First-principles data

Task: estimate the ωB97M(2)//PBE0-D3(BJ) result for the gas-phase reaction AlCl2(Me-amd) → AlCl(Me-amd) + Cl (Me-amd: N,N'-dimethylacetamidinato) (remark: not checked against measurements; a structure keeps a stray imaginary mode).
Answer: BDE_298 519.4 kJ/mol

Task: estimate the ωB97M(2)//PBE0-D3(BJ) result for the gas-phase reaction SiH2(NMe2)2 → SiH(NMe2)2 + H.
Answer: BDE_298 388.3 kJ/mol

Task: estimate the ωB97M-V//PBE0-D3(BJ) result for the gas-phase reaction YCl3(PMe3) → YCl3 + PMe3 (remark: not checked against measurements).
Answer: BDE_298 136.9 kJ/mol, ΔG (298 K, 1 bar) 92 kJ/mol, ΔG (500 K, 1 bar) 58 kJ/mol and ΔG (700 K, 1 bar) 25 kJ/mol

Task: estimate the ωB97M-V//PBE0-D3(BJ) result for the gas-phase reaction IrCp(C2H4)2 → IrCp(C2H4) + C2H4 (remark: not checked against measurements).
Answer: BDE_298 202.2 kJ/mol, ΔG (298 K, 1 bar) 150 kJ/mol, ΔG (500 K, 1 bar) 115 kJ/mol and ΔG (700 K, 1 bar) 80 kJ/mol

Q: What does PBE0-D3(BJ) give for the gas-phase reaction SbH2(iBu) → SbH2 + iBu?
A: The BDE_298 is 222.3 kJ/mol and the entropy change of the reaction at 298 K and 1 bar is 173 J/(mol K).

Q: What does PBE0-D3(BJ) give for the gas-phase reaction Mo(Me-amd)3 → Mo(Me-amd)2 + Me-amd (Me-amd: N,N'-dimethylacetamidinato) (remark: not checked against measurements)?
A: The BDE_298 is 326.6 kJ/mol and the entropy change of the reaction at 298 K and 1 bar is 179 J/(mol K).

Q: What does PBE0-D3(BJ) give for the gas-phase reaction Zn(dmp)2 → Zn(dmp) + dmp (dmp: 3-dimethylaminopropyl) (remark: not checked against measurements)?
A: The BDE_298 is 309.8 kJ/mol and the entropy change of the reaction at 298 K and 1 bar is 233 J/(mol K).

Q: What does CCSD(T)//PBE0-D3(BJ) give for the gas-phase reaction AlCl2(OH) → AlCl2 + OH (remark: not checked against measurements)?
A: The BDE_298 is 532.1 kJ/mol.